Ag solute at the (11-22)[1-100] STGB in hcp Ru, on Ru sites, solute coverage 1.06 atoms/nm² by r2SCAN -> nearest-neighbor Ag-Ru distance (shortest) 2.67 Å, Q_Bader of solute Ag -0.11 e, additional expansion perpendicular to the boundary plane vs. the clean boundary 0.02 Å